crystal; system; method; remark; adsorption energy (negative if bound) [eV]
CF3 adsorbed on α-quartz SiO2(0001) with 9.7 geminal silanols per nm²; coverage 0.70 per nm², intact; rev-vdW-DF2//r2SCAN+rVV10; the same calculation in r2SCAN+rVV10 missed its lab check; -0.15